First-principles data

Q: What does r2SCAN give for monoclinic ordered Mg$_{2}$Cd$_{0.5}$Hg$_{0.5}$BeSe$_{4}$ (space group Pm)?
A: The energy of formation is -1.01 eV/atom.

Task: estimate the PBEsol result for orthorhombic Ba$_{2}$Lu$_{2}$O$_{5}$ (space group Ima2).
Answer: energy of formation -3.20 eV/atom

Task: estimate the r2SCAN result for trigonal TiCo$_{2}$Si$_{6}$ (space group P-3m1).
Answer: energy of formation -0.38 eV/atom

Q: What does MS-B86bl give for tetragonal NbAg$_{3}$ (space group P4/nmm) (remark: doubtful: it includes the strain energy of another functional's geometry)?
A: The energy of formation is 0.05 eV/atom.

Task: estimate the PET-OMAD-S (machine-learned potential) result for orthorhombic NbMoSe$_{4}$ (space group Pmmn) (remark: doubtful: it includes the strain energy of another functional's geometry).
Answer: energy of formation -0.81 eV/atom

Q: What does HSE06 give for monoclinic Cu$_{2}$HgGeSe$_{3}$Te (space group Cm) (remark: doubtful: it includes the strain energy of another functional's geometry)?
A: The energy of formation is -0.32 eV/atom.

Task: estimate the PBEsol result for rhombohedral Ru$_{3}$Co$_{2}$Ni$_{5}$ (space group R-3m).
Answer: energy of formation 0.29 eV/atom

Q: What does r2SCAN give for orthorhombic Fe$_{5}$PtNi$_{6}$ (space group Cmmm) (remark: doubtful: it includes the strain energy of another functional's geometry)?
A: The energy of formation is -0.12 eV/atom.

Task: estimate the HSE06 result for trigonal Ta$_{3}$Si$_{5}$C$_{8}$ (space group P3m1) (remark: doubtful: it includes the strain energy of another functional's geometry).
Answer: energy of formation 0.00 eV/atom

Task: estimate the HSE06 result for cubic TaNi$_{5}$ (space group F-43m).
Answer: energy of formation -0.09 eV/atom

Task: estimate the BEEF-vdW result for hexagonal CsLuTe$_{2}$ (space group P6$_{3}$/mmc).
Answer: energy of formation -1.33 eV/atom

Q: What does PBEsol give for orthorhombic Sc$_{2}$AgMg (space group Cmcm)?
A: The energy of formation is -0.16 eV/atom.

Task: estimate the HSE06 result for monoclinic MgAgAlSe$_{3}$ (space group Cm) (remark: doubtful: it includes the strain energy of another functional's geometry).
Answer: energy of formation -0.97 eV/atom

Task: estimate the vdW-DF-cx result for orthorhombic Au$_{2}$BiScSe$_{4}$ (space group Amm2).
Answer: energy of formation -0.39 eV/atom

Task: estimate the r2SCAN result for orthorhombic AuGe$_{4}$ (space group Ccce).
Answer: energy of formation 0.28 eV/atom

Task: estimate the RPA@PBEsol result for cubic ScIr$_{2}$In (space group Fm-3m) (remark: doubtful: it includes the strain energy of another functional's geometry).
Answer: energy of formation -0.70 eV/atom

Task: estimate the SOGGA result for TlIrCrO6 (space group P312) (remark: doubtful).
Answer: energy of formation -1.09 eV/atom

Q: What does SevenNet-l3i5 (machine-learned potential) give for Ti4Co2CuIn4 (space group P2/m)?
A: The energy of formation is -0.28 eV/atom.

Task: estimate the PBEsol result for Cu4In3Sn3Sb2 (space group R3m).
Answer: energy of formation 0.00 eV/atom

Task: estimate the r2SCAN result for hexagonal Ta$_{4}$SnC$_{2}$As (space group P-6m2).
Answer: energy of formation -0.55 eV/atom

Q: What does PET-OMat-S (machine-learned potential) give for orthorhombic Y$_{8}$C$_{2}$BiAs$_{3}$ (space group Amm2)?
A: The energy of formation is -0.81 eV/atom.

Q: What does HSE06 give for orthorhombic Cu$_{3}$ClI$_{2}$ (space group Imm2) (remark: doubtful: it includes the strain energy of another functional's geometry)?
A: The energy of formation is -0.48 eV/atom.

Task: estimate the PBEsol result for MnTe (space group P42/mnm) (remark: not the ground state).
Answer: energy of formation 0.18 eV/atom
As measured, MnTe (NiAs type, P63/mmc) has a formation enthalpy of -111.3 kJ/mol.

Q: What does RPA@r2SCAN give for tetragonal TaCo$_{2}$Al$_{5}$ (space group I4/mmm)?
A: The energy of formation is -0.41 eV/atom.